Computed values

## C5H7Br2N5 [Pnma]
TASK results
remark: doubtful
harmonic mean of the directional hole effective masses: 2.853 mₑ

## tetragonal perovskite SnSrO3, -1.5% biaxial strain in the (001) plane
N12 results
remark: doubtful
harmonic mean of the directional hole effective masses: 1.696 mₑ

## monoclinic TaSrH7 [P21/m, monoclinic], at 3 GPa
r2SCAN results
harmonic mean of the directional hole effective masses: 1.098 mₑ

## BaTeCl [C2/m]
r2SCAN results
harmonic mean of the directional hole effective masses: 1.149 mₑ

## monoclinic AsFBr2 [Cm, monoclinic]
rev-vdW-DF2 results
harmonic mean of the directional hole effective masses: 0.868 mₑ
VRH shear modulus G: 5.63 GPa
VRH Young's modulus: 14.10 GPa
VRH Poisson's ratio: 0.251

## monoclinic Pb3Ge5Se2Te6 [Cm, monoclinic], +1% uniaxial strain along [100], other dimensions held
LAK results
remark: doubtful
harmonic mean of the directional hole effective masses: 0.299 mₑ

## trigonal Mo3S2Se4 [P3m1, trigonal]
rev-vdW-DF2 results
harmonic mean of the directional hole effective masses: 1.068 mₑ

## tetragonal Bi3Sr4Li4Sb [I4mm, tetragonal], -0.75% uniaxial strain along [100]
BLYP+D3(BJ) results
remark: doubtful
harmonic mean of the directional hole effective masses: 0.203 mₑ

## orthorhombic SnCa2O4 [Pbam, orthorhombic], +3% biaxial strain in the (010) plane
PBEsol results
harmonic mean of the directional hole effective masses: 1.941 mₑ
E_strained − E_unstrained: 14.49 meV atom⁻¹
⟨σ∥⟩ (tension positive): 5.869 GPa

## triclinic C6H6N2O2Te [P-1, triclinic]
r2SCAN+D3(BJ) results
harmonic mean of the directional hole effective masses: 2.179 mₑ

## monoclinic C6H14N2 [P21/c, monoclinic], +0.75% biaxial strain in the (001) plane
rVV10 results
harmonic mean of the directional hole effective masses: 2.257 mₑ
E_strained − E_unstrained: 0.041 meV atom⁻¹
⟨σ∥⟩ (tension positive): 0.117 GPa

## Li2PbSnS2Se2 [P2], P2 order with 44% unlike pairs
PBEsol results
harmonic mean of the directional hole effective masses: 0.578 mₑ
relative energy vs. C2 ordering: 3.798 meV atom⁻¹

## cubic perovskite NbKO3
WC results
remark: doubtful
harmonic mean of the directional hole effective masses: 1.464 mₑ

## C3H12BN [R3m]
r2SCAN+D3(BJ) results
remark: doubtful
harmonic mean of the directional hole effective masses: 3.425 mₑ

## LaAlTiO5 [C2/c], +1.5% biaxial strain in the (001) plane
r2SCAN results
remark: doubtful
harmonic mean of the directional hole effective masses: 3.976 mₑ

## KMgBiCl6 [P312], at 3 GPa
BLYP results
harmonic mean of the directional hole effective masses: 2.768 mₑ

## orthorhombic MoNb2O8 [Cmm2, orthorhombic], +3% biaxial strain in the (001) plane, other dimensions held
PBEsol results
harmonic mean of the directional hole effective masses: 2.524 mₑ
⟨σ∥⟩ (tension positive): 13.59 GPa

## KLiTlSb [R3m]
MVS results
harmonic mean of the directional hole effective masses: 0.449 mₑ

## CsBrF6 [R-3m], -3% uniaxial strain along [0001]
PBEsol results
remark: doubtful
harmonic mean of the directional hole effective masses: 6.558 mₑ

## rhombohedral AlIn2Sc2N5 [R3m, rhombohedral], R3m order with 12% unlike pairs
PBEsol results
harmonic mean of the directional hole effective masses: 0.595 mₑ
E − E(R-3m order, 0% unlike pairs): 5.854 meV atom⁻¹

## Cs2NiBr5 [P4/mmm]
HSE06 results
remark: doubtful
harmonic mean of the directional hole effective masses: 1.257 mₑ

## tetragonal CuLi2AsS4 [I-42m, tetragonal]
PBEsol results
remark: doubtful
harmonic mean of the directional hole effective masses: 0.868 mₑ

## monoclinic Be3Hg2Se3Te2 [Cm, monoclinic], +2% uniaxial strain along [010]
r2SCAN results
harmonic mean of the directional hole effective masses: 0.427 mₑ
E_strained − E_unstrained: 2.024 meV atom⁻¹
uniaxial tensile stress (negative in compression): 1.366 GPa

## AlGa3N4 [Amm2]
LDA results
harmonic mean of the directional hole effective masses: 0.719 mₑ

## rhombohedral Al4Ga3InAs8 [R3m, rhombohedral]
r2SCAN results
harmonic mean of the directional hole effective masses: 0.284 mₑ

## orthorhombic Ti2Ba3O7 [Imm2, orthorhombic], -1% biaxial strain in the (010) plane
LDA+U results
remark: doubtful
harmonic mean of the directional hole effective masses: 1.314 mₑ

## tetragonal La2SrTe2F4 [I4/mmm, tetragonal]
OFR2 results
harmonic mean of the directional hole effective masses: 0.463 mₑ

## BaSeCl [Immm]
HLE16 results
harmonic mean of the directional hole effective masses: 2.631 mₑ

## cubic Al4CoZnO8 [F-43m, cubic]
r2SCAN+rVV10 results
harmonic mean of the directional hole effective masses: 4.217 mₑ
largest local spin magnetic moment μ_spin: 2.524 Bohr magnetons

## C6F8O4 [P-1], at 3 GPa
LDA results
remark: doubtful
harmonic mean of the directional hole effective masses: 5.774 mₑ

## orthorhombic WGeO4 [Pnna, orthorhombic], +1% biaxial strain in the (001) plane
PBEsol results
remark: doubtful
harmonic mean of the directional hole effective masses: 2.710 mₑ

## Na2YLaO4 [P2/m]
OFR2 results
harmonic mean of the directional hole effective masses: 1.354 mₑ